Calculated properties

At the HSE level, CO2 in Fm-3m, no. 225 (remark: doubtful: it includes the strain energy of another functional's geometry) shows a formation energy from the elements of 2.96 eV per atom. At the HSE level, Ge6SSe4Te in Cm, no. 8 shows a volume of 23.7 Å³ per atom. At the GGA-PBEsol level, Y2C3 in I-43d, no. 220 (at 8 GPa) shows a volume of 12.8 Å³ per atom. At the r²SCAN level, CdPtSi in Pnma, no. 62 shows a formation energy from the elements of -0.40 eV per atom.